Within r2SCAN+rVV10, a rhombohedral InSe(0001)/trigonal CaMg$_{2}$As$_{2}$(0001) stack is found to have an ideal work of separation of 0.327 J/m^2, a shortest nearest-neighbour distance across the interface of 2.84 Å and a dipole-induced potential shift at the interface of 0.199 eV.
Within r2SCAN+rVV10, BiScHf$_{2}$O$_{8}$ in P2 (partner: Ag(001)) is found to have an adhesion energy per unit area on Ag(001) calculated with r2SCAN+rVV10 of 1.65 J/m^2 and a wetting ratio W$_{ad}$/2γ with Ag(001) (r²SCAN+rVV10) of 0.65.
a β-In$_{0.25}$Al$_{0.75}$GaO$_{3}$/β-AlGaO$_{3}$ heterostructure (substrate: β-Ga$_{2}$O$_{3}$($\bar{2}$01)) was studied in a dielectric-dependent hybrid + spin-orbit coupling, where its conduction band offset ΔE$_{c}$ (positive if lower in β-In0.25Al0.75GaO3) equals 0.289 eV, its computed band gap E$_{g}$ of β-In0.25Al0.75GaO3 equals 5.53 eV and its computed band gap E$_{g}$ of β-AlGaO$_{3}$ equals 6.05 eV.
Fm-3m Co2MnSi(111) on P-3m1 MgO2H2(0001) was studied in r2SCAN+rVV10, where its shortest nearest-neighbour distance across the interface equals 2.07 Å and its dipole-induced potential shift at the interface equals 3.21 eV.
a cubic Si(110)/tetragonal CuBSe$_{2}$(101) stack, lattice match 2 was studied in r2SCAN+rVV10, where its ideal work of separation equals 1.46 J/m^2, its shortest nearest-neighbour distance across the interface equals 2.19 Å and its dipole-induced potential shift at the interface equals 0.513 eV.
Na5Mg6Zn4Al5S20 in Cm was studied in DD-r2SCANH with spin-orbit coupling, where its computed E$_{g}$ equals 2.8 eV.
Within r2SCAN+rVV10, a delafossite PtCoO$_{2}$(0001)/tetragonal SnF$_{4}$(001) stack (remark: this method failed a lab check: work of separation) is found to have an ideal work of separation of 1.35 J/m^2.
Fm-3m NaCl(100) on Pmc21 AlInN2(100) [wurtzite (11-20)] was studied in r2SCAN+rVV10, where its ideal work of separation equals 1.12 J/m^2, its shortest nearest-neighbour distance across the interface equals 2.29 Å and its dipole-induced potential shift at the interface equals -2.40 eV.